TiSnSe₂Te₂, two-dimensional crystal / GGA-PBE / ⟨dNN⟩: 2.667 angstrom / separation of the outermost nuclei along the surface normal: 3.356 angstrom / lattice constant a: 3.779 angstrom / cell length b: 6.915 angstrom / avg. NN distance at the Ti site (6 neighbors): 2.694 angstrom
Al₂PAs in P3m1, trigonal, keeping the Ga₂PAs lattice / GGA-PBE / ⟨dNN⟩: 2.416 angstrom / avg. NN distance at the Al site (4 neighbors): 2.436 angstrom